Within r²SCAN, FeCoBe (No. 107) is found to have a net magnetic moment μ of 1.45 Bohr magnetons per atom.

ZnIn₂NF₅ (No. 31) was studied in r2SCAN+rVV10, where its net magnetic moment μ equals 0.00 Bohr magnetons per atom.